Q: What does HSE give for Li4Tl2Al2SeS7 (P1) (remark: doubtful: it includes the strain energy of another functional's geometry)?
A: The formation energy referenced to the I-4 phases of Li<sub>2</sub>TlAlSe<sub>4</sub> and Li<sub>2</sub>TlAlS<sub>4</sub> is 2.333 meV/atom.